Computed values

compound; system; method; remark; common logarithm of the uptake rate on Cl-terminated SiGe normalized to that on SiO2 (lower limit, 400 °C); common logarithm of the uptake rate on Cl-terminated SiGe normalized to that on SiO2 (lower limit, 500 °C); common logarithm of the uptake rate on Cl-terminated SiGe normalized to that on SiO2 (lower limit, 600 °C); log10 uptake rate ratio (Cl-terminated SiGe over SiO2, 400 °C, upper bound); log10 uptake rate ratio (Cl-terminated SiGe over SiO2, 500 °C, upper bound); log10 uptake rate ratio (Cl-terminated SiGe over SiO2, 600 °C, upper bound)
Cl-passivated Si0.5Ge0.5(100)-(2×1) surface, one Cl on each dimer atom, against amorphous SiO2 with an OH density of 4.1 per nm²; initial uptake of (tert-butyl)phosphine with no inhibitor, precursor at 10 Pa; transition-state theory on ωB97M-V//r2SCAN+rVV10 (no better than guessing on published processes); "r2SCAN+rVV10 missed its lab check on sticking probabilities; first steps on ideal surfaces, not a film's selectivity; one patch of a glass that a learned potential made; the limits are for a further step that takes 1 s or no time; the slab has a lower form; this approach missed its lab check on selectivity; uptake on Cl-terminated SiGe may be too low; uptake on SiO2 may be too low"; 13.2; 11.6; 10.4; 15.1; 13.3; 11.9